1. titanium(IV) oxide(B): HSE06 calculated widest gap near the Fermi level 4.447 eV, calculated gap between filled and empty levels 4.447 eV; vs measured: band gap = 3.0 eV (TiO2 (B), n-type)
2. orthorhombic silver gallium disulfide(010) surface, 11.9 Å thin film: r²SCAN surface energy 0.4 J/m²
3. Mg4Pt2PdAg (R-3m), (11-20) surface, 9.0 Å film: r²SCAN surface energy 1.2 J/m²
4. SrLaCu2Sb2 (No. 164): GGA-PBEsol (remark: without LO-TO splitting) highest zone-center phonon 206 cm⁻¹
5. Si11C (Pmm2), Bi substituting for Si (site 5 of 7), 1 in 44: GGA-PBEsol substitution energy 1.4 eV
6. Cd2Zn2S3Se(11-20) surface (No. 160), 8.0 Å thin film: HISS calculated smallest direct gap 3.223 eV
7. Sc5ZrSb6(010) surface (No. 12), 12.3 Å thin film: GGA-PBEsol work function 4.1 eV
8. Hf2GaC (P63/mmc), Zn substituting for Ga, 1 in 8: r2SCAN+SOC density of states within about 0.4 eV of the Fermi level 0.329 states/eV per atom
9. Nb5BSi3 (No. 193), Ga_B defect, 1 out of 4: OFR2 (remark: doubtful: it includes the strain energy of another functional's geometry) substitution energy 2.0 eV
10. HfSn3S6Se2 (P3m1), neutral Sn interstitial, 36-atom cell, from the pure elements: r2SCAN+D3(BJ) formation energy 0.7 eV
11. InAl3B4As8 (No. 8), neutral V_As defect (site 1 of 8), 48-atom simulation cell: HSE06 density of states within about 0.4 eV of the Fermi level 0.059 states/eV per atom
12. Nb3S4 (No. 176), Br_S defect (6-fold site), doped with 12.5% bromine: HSE06 density of states within about 0.4 eV of the Fermi level 0.174 states/eV per atom
13. La2NBi(100) surface (No. 129), 4.8 Å thin film: HSE06 (remark: doubtful: this k-mesh is coarse for a metal) electron affinity 2.2 eV
14. In2Ga4Te3Se3 (No. 8), atomically thin sheet, thickness 1 layer: rMS-RPBEl (remark: doubtful) electron affinity 3.7 eV
15. Ag3Ga2, (0001) film, about 11 Å thick, with Sn for the outermost Ga: TM (remark: doubtful: the cells may differ in a second way, such as a distortion that only some of them made, so their differences needn't come from the stated change) work function 4.3 eV
16. Zn2PBr (No. 122): r²SCAN volume 23 Å³ per atom